Computed values

[HSE] C [Fd-3m], Mg on C's site next to a vacancy of C (remark: Mg_C–v_C(-3) may not be converged; Mg_C–v_C(-4) may not be converged): (3−/4−) thermodynamic transition level above the valence band edge = 5.06 eV, (3−/4−) thermodynamic transition level below the conduction band edge = 0.24 eV
[r2SCAN with HSE06 band edges] Ag₂Al₂Se₃S [C2, no. 5], substitutional N impurity at the S site (remark: further charges may be stable): number of unpaired electrons (q = 0) = 1, number of unpaired electrons (q = -1) = 0.00
[r²SCAN] Hf1.5Ti1.5Ni20B6 [Fm-3m], random alloy: average Hf–Ni nearest-neighbor distance = 2.54 angstrom, average Hf–B nearest-neighbor distance = 2.81 angstrom, average Ti–Ni nearest-neighbor distance = 2.48 angstrom, average Ti–B nearest-neighbor distance = 2.81 angstrom
[r²SCAN] Y₂Pt [Pnma, no. 62], neutral Pt monovacancy, Pt-rich: unrelaxed defect formation energy = 4.09 eV
[r2SCAN+rVV10] CeAs2O6F2 [P-3m1]: ΔHf = -2.19 eV per atom
[r2SCAN+rVV10 with HSE06 band edges] BaMg2Sb2 [P-3m1], Mg vacancy: number of unpaired electrons (q = -1) = 1, number of unpaired electrons (q = -2) = 0.00
[r2SCAN with HSE06 band edges] beta-PtO₂, interstitial Cu: number of unpaired electrons (q = +2) = 1, number of unpaired electrons (q = +1) = 0.00, number of unpaired electrons (q = 0) = 1
[r2SCAN with HSE06 band edges] rutile SnO2 [P42/mnm], Ge on Sn's site: number of unpaired electrons (q = +1) = 1, number of unpaired electrons (q = 0) = 0.00
[r2SCAN with HSE06 band edges] K₂Zn(H₂P₂O₇)₂·2H₂O [P1̄, no. 2], O self-interstitial: (−/2−) thermodynamic transition level above the valence band edge = 3.32 eV, (−/2−) thermodynamic transition level below the conduction band edge = 3.81 eV
[HSE] SrZn₂Sb₂ [P3̄m1, no. 164], Zn self-interstitial (remark: further charges may be stable): (+/0) thermodynamic transition level above the valence band edge = 0.24 eV, (+/0) thermodynamic transition level below the conduction band edge = 0.13 eV
[r2SCAN with HSE06 band edges] MgSeO4 [Pnma], interstitial O, in equilibrium with the phases into which the crystal would decompose: defect formation energy of the +2 charge state for EF at the valence band edge = 0.03 eV, defect formation energy of the +1 charge state for EF at the valence band edge = 1.04 eV, defect formation energy of the 0 charge state for EF at the valence band edge = 2.66 eV, defect formation energy of the -1 charge state for EF at the valence band edge = 6.61 eV, defect formation energy of the -2 charge state for EF at the valence band edge = 10.03 eV
[r²SCAN] Ba₃Nb₆Si₄O₂₆ [P6̄2m, no. 189], (101̄0) surface plane, 2 O termination above Ba: theoretical surface bandgap Eg = 1.76 eV
[r2SCAN+U] Cr₂SiO₄ [Fddd, no. 70]: theoretical lowest direct bandgap = 2.70 eV
[r2SCAN with HSE06 band edges] AgCuAl2Se4 [I-42m], N on Se's site, in the growth that favours it most (remark: further charges may be stable): E_form (EF at midgap) = 1.89 eV
[HSE] La3Ir0.875Nb0.125O7 [Cmcm], random alloy: theoretical band gap = 1.68 eV
[r2SCAN+rVV10] PdV2Te6 [C2/m]: exfoliation energy per unit area = 24.7 meV/Å², E_exf = 95 meV atom⁻¹, monolayer density of states at the Fermi level = 0.20 per eV per atom, monolayer band overlap = 0.70 eV, work function of the layer = 4.81 eV